Task: estimate the DFT-PBEsol result for As substituting for Ti (site 2 of 2) in D024 TiPd3 (space group P63/mmc) (1 in 12).
Answer: ΔE_sub 1.90 eV

Q: What does rVV10 give for Cl substituting for Te (3-fold site) in In3Te4 (space group R-3m) (1 in 16) (remark: doubtful)?
A: The ΔE_sub is -1.34 eV.

Q: What does WC give for a sulfur-for-oxygen substitution in La₅Si₃O (space group Fmmm) (site fraction 1/4) (remark: doubtful: it includes the strain energy of another functional's geometry)?
A: The ΔE_sub is 3.01 eV.

Task: estimate the MS-PBEl result for In substituting for Ca in CaRuO3 (space group P6322) (1 in 6) (remark: doubtful: it includes the strain energy of another functional's geometry).
Answer: ΔE_sub 3.79 eV

Task: estimate the hybrid DFT (HSE06) result for Rh substituting for Co in ScMnCo2C (space group P2/m) (1 in 12) (remark: doubtful: it includes the strain energy of another functional's geometry).
Answer: ΔE_sub -1.20 eV

Task: estimate the vdW-DF-C09 result for an aluminum-for-indium substitution in chalcopyrite InGaSb₂ (site fraction 1/8) (remark: doubtful: it includes the strain energy of another functional's geometry).
Answer: ΔE_sub -0.12 eV

Task: estimate the SevenNet-0 (machine-learned potential) result for an arsenic-for-selenium substitution in Nb₂Pt₃S₈Se₂ (space group P3̄m1) (site fraction 1/6) (remark: doubtful: it includes the strain energy of another functional's geometry).
Answer: ΔE_sub 0.27 eV

Task: estimate the DFT-PBEsol result for an arsenic-for-silicon substitution in CrMnIrSi (space group F4̄3m) (site fraction 1/8) (remark: doubtful).
Answer: ΔE_sub 1.55 eV